{"formula": "Ru(0001)-(2×2) with 0.25 ML of O in hcp sites", "case": "C atom (bonded to 3 H and N; one of 2 alike) of intact adsorbed SiH3(NMe2), coverage 0.99 × 10¹⁴ cm⁻²", "xc": "r²SCAN ΔSCF on r²SCAN+rVV10 geometries", "remark": "not checked against measurements; at best metastable, as a reacted form is lower", "core-level C 1s binding-energy shift (relative to C bonded to 3 H and N in gaseous SiH3(NMe2), after adding the adsorbate-free surface's work function) [eV]": -0.99, "initial-state part of the C 1s shift (relative to C bonded to 3 H and N in gaseous SiH3(NMe2), after adding the adsorbate-free surface's work function) [eV]": 1.23, "final-state (screening) part of the C 1s shift (relative to C bonded to 3 H and N in gaseous SiH3(NMe2), after adding the adsorbate-free surface's work function) [eV]": -2.22}
{"formula": "OH-terminated α-cristobalite SiO2(101) bearing 4.9 single Si–OH groups per square nanometer", "case": "C atom (in C12H34HfN4; bonded to 3 H and N; C-N 1.48 Å; one of 3 alike) of reacted Hf(NEtMe)4 (turned into C12H34HfN4 (with H2 from the slab, on O)), coverage 0.61 × 10¹⁴ cm⁻²", "xc": "PBEsol ΔSCF on r²SCAN+rVV10 geometries", "remark": "not checked against measurements; other products may be lower", "core-level C 1s binding-energy shift (relative to C bonded to 3 H and N in gaseous Hf(NEtMe)4) [eV]": 0.60}